Calculated properties

## cubic Fe (Im-3m), B interstitial (B_i), FM, lowest-energy site, B coordinated by 6 Fe
RPBE results
nearest B–Fe separation: 1.83 Å
B offset from the nearest ideal Fe position: 1.43 Å